Computed values

DFT-r2SCAN run on B2 RhIn, -1.6% biaxial strain in the (110) plane (remark: without LO-TO splitting) finished: maximum zone-center phonon frequency (no LO-TO splitting) = 200 cm^-1
DFT-PBEsol run on AlBAs₂ (R3m, No. 160), -3% uniaxial strain along [1-100] (remark: doubtful: the smearing may have much effect on the result; without LO-TO splitting) finished: maximum zone-center phonon frequency (no LO-TO splitting) = 631 cm^-1
Stillinger-Weber (force field) run on Cd3Hg3Se5Te (P3m1), -1% biaxial strain in the (10-10) plane (remark: without LO-TO splitting) finished: maximum zone-center phonon frequency (no LO-TO splitting) = 254 cm^-1
DFT-PBEsol run on MgY₂S₃ (P-3m1, No. 164) (remark: without LO-TO splitting) finished: maximum zone-center phonon frequency (no LO-TO splitting) = 347 cm^-1